DFT results

the third transition state in the aqueous cleavage of the Si-O bond of Si(OSiH3)F2-OSiH3 (a cluster model of SiO2) by HF2⁻ with NH4⁺ (3 further explicit waters, etchant at 1 mol/L, its parts already together, associative path; at this point: Si-O breaks) was studied in B3LYP-D4/C-PCM, where its distance between the central Si and the leaving O equals 2.976 Å and its imaginary frequency (absolute value) equals 51 1/cm. The reaction Mo(CO)6 → Mo(CO)6* (between the inhibitors) at a full inhibitor layer of bis(dimethylamino)dimethylsilane (bound by SiMe2(NMe2)2 → SiC4H12N* + C2H6N*; 1.3 per nm²) on clean W(110) (lateral cell area 1.48 nm², under 10 Pa of gas) was studied in transition-state theory on r²SCAN+rVV10 (remark: not checked against measurements; from a constrained structure, not a true saddle; the inhibitors move aside, over an unknown barrier; the top may be a constrained point on the way into the layer; with estimated vibrations), where its Arrhenius E_a of the reaction from the adsorbed state at 250 °C equals 0.10 eV, its log10 A (s⁻¹), reaction from the adsorbed state, 250 °C equals 10.4, its base-10 logarithm of the unimolecular rate constant from the adsorbed state in s⁻¹ at 250 °C equals 9.5, its decadic logarithm of the reverse reaction rate constant, k in s⁻¹, at 250 °C equals -16.4 and its log10 of the reactive sticking coefficient at 250 °C equals -3.7. The hydrogen–vacancy complex (H_i–V_O) in zincite (ZnO) (spin magnetic moments of 0 and 1 μB in charge states +3 and +2, respectively, metastable in charge state +3) was studied in r2SCAN (remark: one charge is never the lowest (negative U); the pair isn't bound at some charges; one vibration describes it poorly; from an extrapolated curve; such barriers missed their lab check, and real ones can be far lower), where its ΔE_b for electron capture, q = +3 (classical, from potential energy curves along the configuration coordinate) equals 0.00 eV, its non-radiative electron-capture barrier by Marcus theory, starting from charge state +3 equals 0.00 eV and its activation barrier for capture of a hole at charge +2, Marcus model equals 0.11 eV. Within transition-state theory on CCSD(T)//PBE0-D3(BJ), the gas-phase reaction SiH3(NEt2) + NH3 → SiH3(NH2) + HNEt2 (remark: not checked against measurements; the barrier from the reactants' complex may be much higher) is found to have a log10 of the pseudo-first-order rate constant in s⁻¹ at 100 Pa of co-reactant and 200 °C of -11.1, a log10 of the pseudo-first-order rate constant in s⁻¹ at 100 Pa of co-reactant and 300 °C of -8.9 and a log10 of the pseudo-first-order rate constant in s⁻¹ at 100 Pa of co-reactant and 400 °C of -7.3. Within rev-vdW-DF2, CH3N(CH)NH2* → CH3NCH* + NH2* on Co(0001) (remark: not checked against measurements) is found to have a Δ_rE for separately adsorbed species of -1.55 eV. Within r²SCAN+rVV10, Cu substituting for Ga in free-standing monolayer GaS (remark: a lower bound, as the guest's own compounds aren't counted; not checked against measurements) is found to have an E_f (q = 0, Ga-rich, μ_Cu = μ(fcc Cu)) of 1.89 eV and an E_f (q = 0, S-rich, μ_Cu = μ(fcc Cu)) of 0.43 eV. Within HSE06 on r²SCAN geometries, an O atom (bonded to 2 In and 2 Ga; to 1 In and 2 Ga without the defect; 2.77 Å from the defect) at interstitial H (charge -1; as H on metal; nearest metals Ga at 1.7 Å, Zn at 1.8 Å, Zn at 2.1 Å, Zn at 3.3 Å and Ga at 3.7 Å) in low-density a-InGaZnO4 (ρ = 5.53 g/cm³) (remark: such values missed their lab check; a learned potential made the glass; usually not the lowest form at this charge; includes a lasting rearrangement of the glass; the sign means little, as η is near 1) is found to have a ¹⁷O NMR quadrupolar coupling parameter C_Q of 2.95 MHz. The band of the O-H stretch of OH bonded to two Zr (4 modes per cell) at the reacting site before the step O-H* + MoO2Cl2 → O-MoO2Cl* + HCl on hydroxylated (-111)-oriented monoclinic ZrO2 surface with 4.5 × 10¹⁴ bridging OH/cm² (lateral cell size 1.3 nm²) was studied in r²SCAN+rVV10 (remark: not checked against measurements), where its IR intensity per cell from the dynamic dipole normal to the surface equals 33 km/mol.